aqueous cleavage of the Si-N bond of Si(OPO(OH)2)(OH)2-NHSiH3 (a cluster model of nitride in phosphoric acid) by H3PO4 with H3O⁺, 3 additional explicit water molecules, 1 M preassociated etchant, associative pathway | ωB97M-V/SMD//B3LYP-D4 (remark: this method missed its lab check) | E_el(reactant complex) − E_el(separated reactants): -82.0 kJ mol⁻¹ | TS1 electronic energy relative to infinitely separated reactants (Si-O bond forming, H transferring): -72.7 kJ mol⁻¹ | electronic energy of the intermediate adduct with respect to the isolated reactants: -115.4 kJ mol⁻¹ | electronic energy of the silicon–nitrogen bond cleavage transition state (TS2) referenced to the infinitely separated reactants: -79.6 kJ mol⁻¹ | electronic energy of the post-reaction complex with respect to the separated reactants: -155.3 kJ mol⁻¹
ordered Hf0.5Zr0.5O2 [Pc], native O interstitial (O_i), net magnetization 0 μB (q = +2), 1 μB (q = +1), metastable geometry for q = +1 | HSE06 hybrid DFT (remark: one charge is never the lowest (negative U); such energies were too low in their lab check) | vertical optical emission energy, conduction band to defect, charge +2 before capture: 0.39 eV
dissociation of adsorbed SiHCl3 into SiHCl2* and Cl* on Si-terminated Mo3Si(110) bearing 3.7 PF3 per nm², 1.35 nm² of surface per periodic cell | RPBE//rev-vdW-DF2 (remark: a lower path, on which other bonds change too, may exist; the reactant is unbound in this method, so this means little) | energy barrier for the surface reaction from the adsorbed initial state: 0.99 eV
Ni [Fm-3m], tensile axis ∥ [111], all other σ_ij = 0 | GGA-PBEsol | energy relative to the unstrained structure at 1% tensile strain: 1.3 meV atom⁻¹ | energy relative to the unstrained structure at 2.5% tensile strain: 7.3 meV atom⁻¹ | energy relative to the unstrained structure at 5% tensile strain: 27.4 meV atom⁻¹ | energy relative to the unstrained structure at 7.5% tensile strain: 58.2 meV atom⁻¹ | energy relative to the unstrained structure at 10% tensile strain: 97.6 meV atom⁻¹ | energy relative to the unstrained structure at 12.5% tensile strain: 143.9 meV atom⁻¹
BN [F-43m], vacancy of N, net spin 0 μB at charge +3 and 1 μB at charge +2 | DD-r²SCAN (remark: such barriers missed their lab check, and real ones can be far lower) | classical hole-capture energy barrier from the crossing of the configuration-coordinate curves, initial charge +2: 0.00 eV | Marcus barrier for hole capture in charge state +2: 0.00 eV
InGaZnO4, O recoil, layered, Ga/Zn-ordered structure, axes b < a < c, bonded to 2 Ga and 2 Zn, 182-atom cell at 0 K, kicked about 3° off [-100], 58° from pointing at a bonded neighbour, on a line that passes 0.5 Å from the Ga atom 3.9 Å ahead, one trajectory after a recoil of 24.8 eV | r²SCAN molecular dynamics (remark: may be off, as a trajectory didn't conserve energy well) | PKA displacement at t = 27.81 fs: 2.72 Å | PKA displacement at t = 41.12 fs: 2.60 Å | PKA displacement at t = 62.54 fs: 3.66 Å | PKA displacement at t = 94.19 fs: 4.27 Å | PKA displacement at t = 138.45 fs: 4.13 Å | PKA displacement at t = 207.8 fs: 3.89 Å
rhombohedral LaAlO3 [R-3c], Be migration by the interstitial mechanism, path: the lowest for long-range travel, charge +2 | HSE06 hybrid DFT (remark: not checked against measurements) | E_mig: 1.08 eV
a-HfO2 dosed with 7.5 HCl per nm², starting from the bare surface, recoil ejection of HfCl4 from the surface, HfCl4 incl. shared ligands, outward surface-normal kick, 2 Hf-Cl, 2 Cl-Hf surface bonds, Hf 2.09 Å below the top atom, 1.19 nm² cell, 0 K | r2SCAN meta-GGA (remark: a learned potential made the glass) | mean Bader charge on the bonded Hf neighbors before the kick: 2.58 e